According to B3LYP-D4/C-PCM with no outer waters, the [Ru(C₂H₃N₃)(H₂O)₅]²⁺ complex in water (octahedral, singlet, ligand bound by 1 ring N, protonated at ring N; ligand, in any protonation state: 1,2,4-triazole) has a highest ν_harm of 3813 1/cm.